First-principles data

compound	space group	system	method	remark	result
monoclinic zirconium oxide	#14	bismuth-on-zirconium substitution (BiZr), spin-1/2 center with charge 0 and roughly C1 symmetry	r2SCAN on HSE06 geometries	this charge is never the stable one	integrated spin density summed over all Bi sites 0.22 electrons; integrated spin density summed over all O sites 0.76 electrons; integrated spin density summed over all Zr sites 0.02 electrons
diamond cubic elemental silicon	#227	bismuth–vacancy defect pair (BiSi–VSi), charge q = -1, electron spin 1, symmetry ≈ C_3v	PBEsol on HSE06 geometries	-	integrated spin density summed over all Bi sites 0.03 electrons; integrated spin density summed over all Si sites 1.97 electrons